Simulation summary

According to r²SCAN+rVV10, amorphous C61Si39 at 2.719 g/cm³ (remark: a learned potential made the glass) has a Cahill–Pohl κ_min at 300 K of 1.6 W/m-K, a high-temperature limit of the Cahill-Pohl minimum thermal conductivity of 2.6 W/m-K, a longitudinal sound speed c_L of 10.5 km/s and a v_T of 6.50 km/s.
According to r²SCAN+rVV10, melt-quenched amorphous Hf-Y-O-N (cation ratio Hf:Y = 53:47, N/(N+O) = 0.22) (remark: a learned potential made the glass; this method failed its lab check; its conductivities tend to be low) has an AF thermal conductivity at 100 K of 0.427 W/m-K, an AF thermal conductivity at 150 K of 0.578 W/m-K, an AF thermal conductivity at 200 K of 0.687 W/m-K, an AF thermal conductivity at 250 K of 0.764 W/m-K, an AF thermal conductivity at 400 K of 0.882 W/m-K and an AF thermal conductivity at 500 K of 0.918 W/m-K.
According to HSE06, the Si_{Al} defect in melt-quenched amorphous AlO (atomic ratio Al:O = 40:60) (remark: this method missed its lab check; a learned potential made the glass) has a standard deviation over sites of the vertical charge transition level above the VBM, charge 0 to +1 of 0.42 eV and a standard deviation over sites of the vertical charge transition level above the VBM, charge -1 to 0 of 0.64 eV.
At the r²SCAN+rVV10 level, amorphous Si70B30 oxynitride with 43% N (remark: a learned potential made the glass) shows a mean Born charge of B of 2.04 e, a mean Born charge of N of -2.08 e, a mean Born charge of O of -1.78 e and a mean Born charge of Si of 3.27 e.
At the r2SCAN level, a-CoFeB (atomic ratio Co:Fe:B = 60:30:10) (remark: a learned potential made the glass) shows a harmonic vibrational heat capacity per unit mass at 100 K of 0.232 J g⁻¹ K⁻¹, a harmonic vibrational heat capacity per unit mass at 150 K of 0.321 J g⁻¹ K⁻¹, a harmonic vibrational heat capacity per unit mass at 200 K of 0.370 J g⁻¹ K⁻¹, a harmonic vibrational heat capacity per unit mass at 250 K of 0.399 J g⁻¹ K⁻¹, a harmonic vibrational heat capacity per unit mass at 300 K of 0.418 J g⁻¹ K⁻¹ and a harmonic vibrational heat capacity per unit mass at 400 K of 0.438 J g⁻¹ K⁻¹.
At the r2SCAN level, amorphous In75Sn25 oxide (remark: a learned potential made the glass) shows a static relative permittivity of 16.268.
At the r²SCAN with HSE06's shift level, melt-quenched amorphous Ge–Si–S (25 at.% Ge, 39 at.% Si and 36 at.% S) (remark: a learned potential made the glass) shows a n(1550 nm) of 3.055.
At the r²SCAN+rVV10 level, melt-quenched amorphous Ge–Te–Se–S (14 at.% Ge, 16 at.% Te, 23 at.% Se and 47 at.% S) (remark: a learned potential made the glass) shows a mass per unit volume of 3.63 g/cc.